First-principles data

We ran r2SCAN meta-GGA on Na_i in α-quartz O2Si (charge +1, atom: Si with 4 O at 1.59 to 1.64 Å, 2.9 Å from the defect) and found that its Bader charge of Si (ground state) is 3.26 e and its change in the Bader charge of Si (from the perfect crystal) is 0.00 e.

When the reaction Ru(Me-amd)2* → Ru(Me-amd)* + Me-amd* on Ru(10-15) (Me-amd: N,N'-dimethylacetamidinate) is calculated with rev-vdW-DF2 (remark: the barrier may be too low, as DFT didn't follow the whole path; the barrier may be far too high, as the path may not begin at the reactant's lowest pose), the Ru-N distance in the transition state (breaking bond) is 2.65 Å, the magnitude of the transition state's imaginary frequency (rigid slab) is 45 cm-1, the net Bader charge on the adsorbate in the transition state is -0.53 e and the zero-point correction to the forward barrier is -0.01 eV.

We ran r2SCAN meta-GGA on an O atom (bonded to 3 Zn; to 1 In and 3 Zn without the defect; 3.65 Å from the defect) at an O vacancy (charge 0; the missing O was bonded to 1 In, 1 Ga and 2 Zn; nearest metals Ga at 1.8 Å, In at 2.3 Å, Zn at 2.5 Å, Zn at 2.5 Å and Zn at 3.2 Å) in amorphous InGaZnO4 (remark: not checked against measurements; a learned potential made the glass; with the core hole its sign may differ) and found that its initial-state O 1s binding-energy shift (relative to its element's mean in the defect-free film) is -0.66 eV and its initial-state O 1s binding-energy shift (relative to the same atom without the defect) is -0.57 eV.

When Mo(PhEt)2 adsorbed on Mo(110) precovered with 9.1 O per nm² (1.75 nm² cell, PhEt: ethylbenzene) is calculated with RPBE//rev-vdW-DF2 (remark: the same calculation in rev-vdW-DF2 missed its lab check on clean surfaces; includes a transfer of charge that depends on the cell, and is probably overstated; it binds differently on the clean surface), the change in adsorption energy from the clean surface (positive if weaker) is -0.51 eV.

When the band of the N-H stretch of weakly hydrogen-bonded NH bonded to three Al (6 modes per cell) on AlN(10-10), with one F on each top Al and one H on each top N (0.9 nm² surface cell) is calculated with r2SCAN+rVV10, the mean length of the stretching bonds is 1.028 Å, the Cartesian force constant between the bond's two atoms (along the bond) is 37.4 eV/Å² and the hydrogen-bond length from H to F is 2.21 Å.

When wurtzite GaN co-doped with Ca (8.33% of cation sites) and Hf (8.33% of cation sites) ((0001) thin film under +2% biaxial strain, one quasirandom Ga40Ca4Hf4N48 supercell, monodomain state) is calculated with r2SCAN+rVV10 (remark: not checked against measurements), the piezoelectric constant e33 is 1.51 C/m², the piezoelectric constant e31 is -0.31 C/m², the piezoelectric constant e15 is -0.20 C/m² and the piezoelectric constant e31,f of a clamped film is -0.88 C/m².

When C on O's site next to W on Hf's site in monoclinic HfO2 in P21/c (charge -2, at a 4-fold site of O, C1 symmetry) is calculated with HSE06 at r2SCAN's lattice, the bond length C-W (at the defect) is 2.035 Å.

We ran DD-PBE0 on HSE06 geometries on Sb_N in β-N4Si3 (charge -3, spin 1/2, on the N site with 3 Si at a mean 1.74 Å, about C1 symmetry, nucleus: Si with 3 N at 1.78 to 1.84 Å and 1 Sb at 2.49 Å, 2.49 Å from the atom with the most spin) (remark: this charge is never the stable one) and found that its net spin on the atom (in its Voronoi cell) is 0.150 electrons.

We ran RPBE on r2SCAN geometries on W-site Mo in amorphous W39Si23N38 (average over sites) (remark: not checked against measurements; a learned potential made the glass) and found that its substitution energy (against bulk Mo and bulk W) is -0.36 eV.

When the reaction Cl* + H* → HCl(g) (recombinative desorption) at the two atoms of one dimer (Si-Cl and Si-H) on otherwise H-passivated Si(001) 2×1 strained +3.0% in plane (2.51 nm² supercell) is calculated with rev-vdW-DF2//r2SCAN+rVV10 (remark: not checked against measurements), the reaction energy (to the separated products) is 2.79 eV, the reaction energy (to the adsorbed products, before desorption) is 2.53 eV and the desorption energy of the gaseous product is 0.26 eV.

We ran r2SCAN + transition-state theory with r2SCAN vibrations on Si_i in Si2Ti in Fddd, orthorhombic (a < b < c) (remark: this method missed its lab check on diffusion in compounds) and found that its log10 of the defect's own diffusion coefficient in cm²/s at 300 °C (along b) is -5.9.

When an In atom (neighbours O at 2.13, 2.16, 2.22, 2.24, 2.29 and 2.32 Å; nearest metal Zn at 3.01 Å) in amorphous In-Zn oxide (In:Zn = 1:3) (defect-free, quenched sample 3) is calculated with r2SCAN ΔSCF (remark: not checked against measurements; a learned potential made the glass), the core-level In 3d binding-energy shift (relative to its element's mean in the defect-free film) is 0.06 eV.

We ran binary-encounter-Bethe (BEB) theory on Hartree-Fock orbitals with an ωB97M-V threshold on gaseous Bi(OtBu) (name: (tert-butoxo)bismuth) (remark: not checked against measurements) and found that its total electron-impact ionization cross section at 8 eV is 0.126 Å², its total electron-impact ionization cross section at 10 eV is 0.807 Å², its total electron-impact ionization cross section at 12 eV is 1.58 Å², its total electron-impact ionization cross section at 15 eV is 3.18 Å², its total electron-impact ionization cross section at 20 eV is 6.76 Å² and its total electron-impact ionization cross section at 30 eV is 11.9 Å².

When the reaction HexSH → C6H13S* + H* (by S-H scission, with the H going to the surface's N; HexSH = hexanethiol) on clean TiN (100) facet (surface cell area 1.16 nm²) is calculated with rev-vdW-DF2//r2SCAN+rVV10 (remark: r2SCAN+rVV10 missed its lab check on barriers), the transition-state energy (relative to the separated reactants) is -0.84 eV.

When Mg/O co-substituted wurtzite GaN (4.17% of cation sites Mg, 4.17% of anion sites O) (0 GPa, Ga46Mg2N46O2 quasirandom supercell, single configuration) is calculated with DFT (PBEsol) (remark: not checked against measurements), the longitudinal sound speed along c at open circuit is 7.87 km/s.

When Ga_Ti in rutile (O2Ti) (charge 0, spin 1/2, about C1 symmetry, nucleus: O with 3 Ti at 1.92 to 2.01 Å, 2.74 Å from the atom with the most spin, mean of 2 alike) is calculated with HSE06 hybrid DFT, the principal ¹⁷O hyperfine value (smallest in size) is 0.24 MHz, the principal ¹⁷O hyperfine value (middle in size) is 0.33 MHz, the principal ¹⁷O hyperfine value (largest in size) is -9.77 MHz and the core-polarization part of the isotropic ¹⁷O hyperfine coupling is 2.64 MHz.